compound; symmetry; system; theory; result
Zr-Co compound Zr5Co; P4/mmm; -; DFT (PBEsol); lowest optical phonon at the zone centre (negative if imaginary) 59.49 cm⁻¹
BiNbO4; C2/c; -; PET-MAD-S 1.6 (machine-learned potential); "lowest optical phonon at the zone centre (negative if imaginary) 68.63 cm⁻¹; mean lattice thermal conductivity at 300 K 1.395 W/(m K); mean lattice thermal conductivity at 300 K with a single isotope of each element 1.395 W/(m K)"
SnMg2S3O; Cm; +5.4% shear strain between [001] and [010]; hybrid DFT (HSE06); lowest optical phonon at the zone centre (negative if imaginary) 84.43 cm⁻¹
Ti6Zr3CN2; C2/m; -; DFT (r2SCAN); lowest optical phonon at the zone centre (negative if imaginary) 119.5 cm⁻¹
K2Te5; C2/m; -; DFT (LDA); lowest optical phonon at the zone centre (negative if imaginary) 43.38 cm⁻¹
indium aluminum sulfide InAlS2; I4/mcm; -; PET-OMat-S (machine-learned potential); lowest optical phonon at the zone centre (negative if imaginary) 39.54 cm⁻¹
Sc-Ti-Zn compound Sc2TiZn3; Cmmm; -; MACE-MPA-0 (machine-learned potential); lowest optical phonon at the zone centre (negative if imaginary) 45.47 cm⁻¹
MoNbRuCu; P2/m; -; MACE-MPA-0 (machine-learned potential); lowest optical phonon at the zone centre (negative if imaginary) 73.15 cm⁻¹
anti-NiAs-type rhodium monoboride; -; -; PET-OMat-S (machine-learned potential); lowest optical phonon at the zone centre (negative if imaginary) 198.1 cm⁻¹
ilmenite-type magnesium metasilicate; -; +6.75% shear strain between [11-20] and [0001]; DFT (r2SCAN); lowest optical phonon at the zone centre (negative if imaginary) 270.7 cm⁻¹
barium lanthanum selenide BaLa2Se3; P-3m1; +2.4% shear strain between [11-20] and [0001]; PET-MAD-S 1.6 (machine-learned potential); lowest optical phonon at the zone centre (negative if imaginary) 67.17 cm⁻¹
CuGaSTe; I212121; on the lattice of CuAlSTe; DFT (r2SCAN); lowest optical phonon at the zone centre (negative if imaginary) 59.42 cm⁻¹